Mg5ZnO6 (space group P-3m1, #164), (0001)-plane biaxial strain: +2.25%, cell clamped out of plane by DFT-PBEsol → energy relative to the unstrained structure 11.22 meV atom⁻¹, mean in-plane stress σ∥ (positive = tensile) 8.488 GPa
rock-salt CaO (space group Fm-3m), +2% biaxial strain in the (110) plane, other dimensions held by rigid-ion Morse (force field) → energy relative to the unstrained structure 8.964 meV atom⁻¹, mean in-plane stress σ∥ (positive = tensile) 5.001 GPa
ZrSi2C3 (space group Imm2, #44), under biaxial strain of -2.4% in the (100) plane by PET-MAD-S 1.6 (machine-learned potential) → energy relative to the unstrained structure 17.89 meV atom⁻¹, mean in-plane stress σ∥ (positive = tensile) -10.20 GPa
H4PbNCl3 (space group R3, #146), [1-100]–[0001] shear strain: +2.25% by r2SCAN+SOC → energy relative to the unstrained structure 0.312 meV atom⁻¹, τ_shear 0.221 GPa
SbNTe (space group P21/c, #14), under biaxial strain of +2% in the (001) plane by rVV10 → energy relative to the unstrained structure 0.573 meV atom⁻¹, mean in-plane stress σ∥ (positive = tensile) 0.170 GPa
HfSn2O6 (space group P-31m, #162), +1.2% [0001] uniaxial strain by N12 → energy relative to the unstrained structure 0.757 meV atom⁻¹, uniaxial stress (tension positive) 1.933 GPa
PbCdSn2Te4 (space group P2/m, #10), uniaxially strained by -2.4% along [001], zero transverse strain by BEEF-vdW → energy relative to the unstrained structure 4.142 meV atom⁻¹, uniaxial stress (tension positive) -1.599 GPa
ferroelectric LiNbO3, under biaxial strain of -0.5% in the (0001) plane by PET-OMat-S+D3(BJ) (machine-learned potential) → energy relative to the unstrained structure 0.324 meV atom⁻¹, mean in-plane stress σ∥ (positive = tensile) -1.045 GPa
LiLa2AuO2Se2 (space group P-4m2, #115), (001)-plane biaxial strain: +2.4%, cell clamped out of plane by vdW-DF-C09 → energy relative to the unstrained structure 13.02 meV atom⁻¹, mean in-plane stress σ∥ (positive = tensile) 4.280 GPa
SnZn4Se5 (space group Imm2, #44), (001)-plane biaxial strain: +1%, cell clamped out of plane by PET-OMat-S (machine-learned potential) → energy relative to the unstrained structure 1.580 meV atom⁻¹, mean in-plane stress σ∥ (positive = tensile) 0.955 GPa
weberite-type La3TaO7, +0.5% [100] uniaxial strain by N12 → energy relative to the unstrained structure 0.173 meV atom⁻¹, uniaxial stress (tension positive) 0.881 GPa
TeO2 (space group C2, #5), under biaxial strain of +1.5% in the (100) plane by DFT-r2SCAN → energy relative to the unstrained structure 1.275 meV atom⁻¹, mean in-plane stress σ∥ (positive = tensile) 0.860 GPa